SiO2 on Si0.5Ge0.5(001) strained to Si, Si dangling bond (backed by two Si and one Ge, a centre of the Pb family) near the interface, 0.9 Å into the Si0.5Ge0.5 from interface 1, total charge +1, reaction: Si-H + H on an anion → bare Si + H2
functional: HISS
remark: one path at one site in one model; the same calculation in HSE06 missed its lab check
energy of the transition structure minus the summed energies of a lone neutral dangling bond, a gas-phase H2 molecule and a hole at the Si0.5Ge0.5 VB maximum: 0.53 eV
FS energy vs. bare neutral DB, H2(g) and a hole at the Si0.5Ge0.5 VB edge: 0.35 eV